Q: What does PET-OMAD-S (machine-learned potential) give for HfTaVSi6 (P2)?
A: The lowest optical phonon at the zone centre (negative if imaginary) is 110.7 cm⁻¹.

Q: What does RPA@r2SCAN give for BN (F-43m)?
A: The energy relative to the P63/mmc structure is -12.03 meV/atom.

Task: estimate the LDA result for Sc6CuP2 (P-62m) (remark: doubtful).
Answer: energy of formation -0.78 eV/atom

Q: What does HSE06 give for MgCdTe2 (Cm)?
A: The lattice constant a is 15.28 Å, the lattice constant b is 4.612 Å, the lattice constant c is 7.964 Å, the density is 4.712 g/cm³, the mean distance to the nearest neighbour is 2.808 Å and the β of the conventional cell is 100.1 °.

Task: estimate the MS1 result for YCdGa (P63mc) (at a pressure of 4 GPa).
Answer: computed band gap 0.00 eV

Task: estimate the SCAN result for KNa2TlBr3Cl (Pm).
Answer: computed band gap 3.88 eV

Task: estimate the PBEsol result for Cd2MgHg2ZnS6 (Cm) ((001)-plane biaxial strain: -3%).
Answer: lowest optical phonon at the zone centre (negative if imaginary) 19.12 cm⁻¹

Q: What does HISS give for RuPt2Li (P4/mmm) (with the lattice vectors of RuPt2Au)?
A: The computed band gap is 0.00 eV.

Task: estimate the PET-OMat-S (machine-learned potential) result for La2ZrTiGe2 (Immm).
Answer: volume 24.6 Å³/atom

Q: What does HSE06 give for CuZnBi (F-43m)?
A: The density of states within about 0.2 eV of the Fermi level is 0.274 states/eV per atom and the mean Fermi velocity is 11.49 10⁵ m/s.

Task: estimate the OFR2 result for Ag2Ga2S3Te (C2) (+0.75% biaxial strain in the (010) plane).
Answer: volume 23.1 Å³/atom

Q: What does PET-OMat-S (machine-learned potential) give for La2Ni2GeSi (P-6m2)?
A: The volume is 20.9 Å³/atom.